Simulation summary

CsRbIn$_{2}$Br$_{6}$ (Cm, No. 8) was studied in optB86b-vdW (remark: doubtful: it includes the strain energy of another functional's geometry), where its CsInBr$_{3}$–RbInBr$_{3}$ mixing energy (Imm2 endmembers as reference) equals 0.664 meV per atom.